dissociation of adsorbed SiH3SiH into adsorbed SiH3 and SiH on Si-terminated C49 TiSi2(021) (lattice parameters a < c < b); harmonic transition-state theory on RPBE//rev-vdW-DF2; log10(k_1/s⁻¹), forward step, T = 200 °C 9.1; log10(k_1/s⁻¹), forward step, T = 300 °C 9.9; log10(k_1/s⁻¹), forward step, T = 400 °C 10.4; log10 of the site-normalized backward rate constant in s⁻¹ at unit coverages, 300 °C 3.4
loss of one H atom from adsorbed CH2NH2 to the Mo(111) surface, leaving CH2NH* and H*; harmonic transition-state theory on RPBE//rev-vdW-DF2; log10(k_1/s⁻¹), forward step, T = 200 °C 5.3; log10(k_1/s⁻¹), forward step, T = 300 °C 6.7; log10(k_1/s⁻¹), forward step, T = 400 °C 7.7; log10 of the site-normalized backward rate constant in s⁻¹ at unit coverages, 300 °C 0.7
loss of one H atom from adsorbed CH2ICHO to the Ru(0001) surface, leaving CH2ICO* and H*; harmonic transition-state theory on r²SCAN+rVV10//rev-vdW-DF2 (remark: the same calculation in rev-vdW-DF2 missed its lab check on barriers; a reactant or product has no intact minimum; further bonds break past the saddle); log10(k_1/s⁻¹), forward step, T = 200 °C 13.0; log10(k_1/s⁻¹), forward step, T = 300 °C 13.1; log10(k_1/s⁻¹), forward step, T = 400 °C 13.1; log10 of the fraction of gas-phase collisions with the surface that lead to reaction at 300 °C 0.0
loss of one F atom from adsorbed CF3C(O)CC(CF3)O to the Rh(211) surface, leaving CF2C(O)CC(CF3)O* and F*; harmonic transition-state theory on RPBE//rev-vdW-DF2; log10(k_1/s⁻¹), forward step, T = 200 °C 4.5; log10(k_1/s⁻¹), forward step, T = 300 °C 6.1; log10(k_1/s⁻¹), forward step, T = 400 °C 7.2; log10 of the site-normalized backward rate constant in s⁻¹ at unit coverages, 300 °C -4.2
Langmuir–Hinshelwood step ScCl* + H* → Sc* + HCl* on the Al/Sc-terminated (111) face of Al3Sc; harmonic transition-state theory on optB88-vdW//rev-vdW-DF2 (remark: the same calculation in rev-vdW-DF2 missed its lab check on barriers; no saddle, and the path may rise further); log10 of the forward reaction rate per site in s⁻¹ at unit coverages and 200 °C -17.4; log10 of the forward reaction rate per site in s⁻¹ at unit coverages and 300 °C -11.8; log10 of the forward reaction rate per site in s⁻¹ at unit coverages and 400 °C -7.9; log10 of the site-normalized backward rate constant in s⁻¹ at unit coverages, 300 °C 11.8
reaction Al(CH3CH(CH2)CH3)(CH3CH(CH3)O)* → Al(CH3CH(CH3)O)* + CH3CH(CH2)CH3* on Al-terminated γ-TiAl(110); harmonic transition-state theory on RPBE//rev-vdW-DF2; log10(k_1/s⁻¹), forward step, T = 200 °C 3.6; log10(k_1/s⁻¹), forward step, T = 300 °C 5.2; log10(k_1/s⁻¹), forward step, T = 400 °C 6.3; log10 of the site-normalized backward rate constant in s⁻¹ at unit coverages, 300 °C 8.9
IrF* dissociation to Ir* and F* on Ir(111) at a preadsorbed C coverage of 3.9 nm⁻², simulation cell of 1.03 nm² in the surface plane; harmonic transition-state theory on r²SCAN+rVV10//rev-vdW-DF2 (remark: the same calculation in rev-vdW-DF2 missed its lab check on clean surfaces' barriers; the saddle has no imaginary mode on a rigid slab; the layer rearranges into a higher form than its reference, and a lower one may exist; the search may have missed a lower arrangement of the layer); log10(k_1/s⁻¹), forward step, T = 200 °C -6.7; log10(k_1/s⁻¹), forward step, T = 300 °C -3.4; log10(k_1/s⁻¹), forward step, T = 400 °C -1.1; log10 of the site-normalized backward rate constant in s⁻¹ at unit coverages, 300 °C 9.0
*SiHOCH3 → *SiOCH3 + *H on TaSi2(10-12) (Si-terminated); harmonic transition-state theory on rev-vdW-DF2 (remark: this method missed its lab check on barriers; the surface itself rearranges); log10(k_1/s⁻¹), forward step, T = 200 °C 12.5; log10(k_1/s⁻¹), forward step, T = 300 °C 12.6; log10(k_1/s⁻¹), forward step, T = 400 °C 12.7
the reaction cyclo[CCHCHCHCHCH]* → cyclo[CCCHCHCHCH]* + H* on Mo/N-terminated β-Mo2N(001); harmonic transition-state theory on r²SCAN+rVV10//rev-vdW-DF2 (remark: the same calculation in rev-vdW-DF2 missed its lab check on barriers); log10(k_1/s⁻¹), forward step, T = 200 °C 9.4; log10(k_1/s⁻¹), forward step, T = 300 °C 10.1; log10(k_1/s⁻¹), forward step, T = 400 °C 10.6; log10 of the site-normalized backward rate constant in s⁻¹ at unit coverages, 300 °C 8.2
reaction Pt(CH3)(cod)* → Pt(CH3)* + cod* on Si-terminated PtSi(011) (axes b < a < c), cod: 1,5-cyclooctadiene; harmonic transition-state theory on rev-vdW-DF2 (remark: this method missed its lab check on barriers; a much lower path may exist; DFT didn't follow the whole path); log10(k_1/s⁻¹), forward step, T = 200 °C 0.3; log10(k_1/s⁻¹), forward step, T = 300 °C 2.9; log10(k_1/s⁻¹), forward step, T = 400 °C 4.6; log10 of the site-normalized backward rate constant in s⁻¹ at unit coverages, 300 °C -2.0
conversion of surface-bound cyclo[CCHCHCHCHCH] to cyclo[CCHCHCCHCH] by O adatoms, with OH* as co-product, on W(110); harmonic transition-state theory on r²SCAN+rVV10//rev-vdW-DF2 (remark: the same calculation in rev-vdW-DF2 missed its lab check on barriers); log10 of the forward reaction rate per site in s⁻¹ at unit coverages and 200 °C -2.9; log10 of the forward reaction rate per site in s⁻¹ at unit coverages and 300 °C -0.2; log10 of the forward reaction rate per site in s⁻¹ at unit coverages and 400 °C 1.7; log10 of the site-normalized backward rate constant in s⁻¹ at unit coverages, 300 °C 9.5
reaction Zr(N(CH3)2)2(Cp)* → Zr(N(CH3)2)2* + (Cp)* on Si-terminated ZrSi2(021) (axes c < a < b); harmonic transition-state theory on rev-vdW-DF2 (remark: this method missed its lab check on barriers; the saddle has no imaginary mode on a rigid slab; the barrier may be far too high, as the path may not begin at the reactant's lowest pose; DFT didn't follow the whole path); log10(k_1/s⁻¹), forward step, T = 200 °C -4.9; log10(k_1/s⁻¹), forward step, T = 300 °C -1.5; log10(k_1/s⁻¹), forward step, T = 400 °C 0.8; log10 of the site-normalized backward rate constant in s⁻¹ at unit coverages, 300 °C 1.6
the reaction CH3C(CH3)NCCH3* → CH3C(CH2)NCCH3* + H* on Si-terminated CoSi2(111); harmonic transition-state theory on r²SCAN+rVV10//rev-vdW-DF2 (remark: the same calculation in rev-vdW-DF2 missed its lab check on barriers); log10(k_1/s⁻¹), forward step, T = 200 °C 4.7; log10(k_1/s⁻¹), forward step, T = 300 °C 6.1; log10(k_1/s⁻¹), forward step, T = 400 °C 7.1; log10 of the site-normalized backward rate constant in s⁻¹ at unit coverages, 300 °C 4.7
Al(acac)* → Al* + acac* on the Cu(111) surface, acac: acetylacetonate; harmonic transition-state theory on RPBE//rev-vdW-DF2; log10(k_1/s⁻¹), forward step, T = 200 °C -17.5; log10(k_1/s⁻¹), forward step, T = 300 °C -12.2; log10(k_1/s⁻¹), forward step, T = 400 °C -8.4; log10 of the site-normalized backward rate constant in s⁻¹ at unit coverages, 300 °C 11.9
reaction MoF* → Mo* + F* on Mo/Si-terminated tetragonal MoSi2(110); harmonic transition-state theory on optB88-vdW//rev-vdW-DF2 (remark: the same calculation in rev-vdW-DF2 missed its lab check on barriers); log10(k_1/s⁻¹), forward step, T = 200 °C 2.7; log10(k_1/s⁻¹), forward step, T = 300 °C 4.4; log10(k_1/s⁻¹), forward step, T = 400 °C 5.6; log10 of the site-normalized backward rate constant in s⁻¹ at unit coverages, 300 °C 11.5
decomposition step of surface-bound cyclic C(CH3)CH2CH2CH2CH2 to cyclic C(CH3)CH2CH2CH2CH plus adsorbed H on Pt(111); harmonic transition-state theory on optB88-vdW//rev-vdW-DF2 (remark: the same calculation in rev-vdW-DF2 missed its lab check on barriers); log10(k_1/s⁻¹), forward step, T = 200 °C 7.2; log10(k_1/s⁻¹), forward step, T = 300 °C 8.2; log10(k_1/s⁻¹), forward step, T = 400 °C 8.9; log10 of the site-normalized backward rate constant in s⁻¹ at unit coverages, 300 °C 4.6
C2H2* → 2 CH* on Al/Ir-terminated IrAl(110); harmonic transition-state theory on rev-vdW-DF2 (remark: this method missed its lab check on barriers); log10(k_1/s⁻¹), forward step, T = 200 °C -7.2; log10(k_1/s⁻¹), forward step, T = 300 °C -3.6; log10(k_1/s⁻¹), forward step, T = 400 °C -1.1; log10 of the site-normalized backward rate constant in s⁻¹ at unit coverages, 300 °C 4.8; log10 of the fraction of gas-phase collisions with the surface that lead to reaction at 300 °C 0.0
reaction Al(dmap)I* → AlI* + dmap* on Al-terminated θ-CuAl2(001), dmap: 1-dimethylamino-2-propoxide; harmonic transition-state theory on r²SCAN+rVV10//rev-vdW-DF2 (remark: the same calculation in rev-vdW-DF2 missed its lab check on barriers; DFT didn't follow the whole path); log10(k_1/s⁻¹), forward step, T = 200 °C 0.1; log10(k_1/s⁻¹), forward step, T = 300 °C 2.4; log10(k_1/s⁻¹), forward step, T = 400 °C 3.9; log10 of the site-normalized backward rate constant in s⁻¹ at unit coverages, 300 °C 4.2